Computed values

PBEsol gives BaAl2S2Se2 in Cccm a hole eff. mass (directional harmonic avg.) of 0.681 m_e, a Hill shear modulus of 19.16 GPa, an E_VRH of 48.36 GPa, a Poisson's ratio ν_H in the Hill approximation of 0.262, a v_L (polycrystal) of 4.019 km/s and a transverse wave speed c_T in a polycrystalline solid of 2.281 km/s. LDA gives NaLi7O8 in Imm2 a hole eff. mass (directional harmonic avg.) of 3.124 m_e. PBEsol gives In2AlAs3 in C222_1 a hole eff. mass (directional harmonic avg.) of 0.078 m_e, a Hill shear modulus of 30.52 GPa, an E_VRH of 78.45 GPa, a Poisson's ratio ν_H in the Hill approximation of 0.285 and an empirical-model Hv of 4.609 GPa. r2SCAN+D3(BJ) gives a 2D slab of NiO2 in P6_3mc (number of layers: 4) (remark: doubtful: two programs disagree under rVV10) a hole eff. mass (directional harmonic avg.) of 2.824 m_e. PBEsol predicts that BaSiSe3 in C2/m (remark: doubtful) has a hole eff. mass (directional harmonic avg.) of 0.759 m_e. PBEsol gives ordered CaZn0.5Cd0.5As0.75P0.25 in Pm a hole eff. mass (directional harmonic avg.) of 0.592 m_e and an energy relative to the composition-weighted average of Ca2ZnCdP2 and Ca2ZnCdAs2 in their P2/m forms of 4.191 meV atom⁻¹. PBEsol+D3 gives Na3Cu3P2Se2S6 in P1 (remark: doubtful) a hole eff. mass (directional harmonic avg.) of 1.048 m_e. EV93 gives Mo2Se3Te in P2/m a hole eff. mass (directional harmonic avg.) of 1.337 m_e.